Simulation summary

crystal & symmetry & functional & root mean square displacement (RMSD) of H along the crystallographic a axis at 298 K [Å] & u$_{rms}$(H) along b at 298 K [Å] & rms thermal displacement of H atoms parallel to c at 298 K [Å] & root mean square displacement (RMSD) of As along the crystallographic a axis at 298 K [Å] & u$_{rms}$(As) along b at 298 K [Å] & rms thermal displacement of As atoms parallel to c at 298 K [Å] \\
\hline
monoclinic HAsTeO$_5$ & P2$_1$/c, no. 14 & r²SCAN+rVV10 & 0.172 & 0.126 & 0.167 & 0.087 & 0.086 & 0.093 \\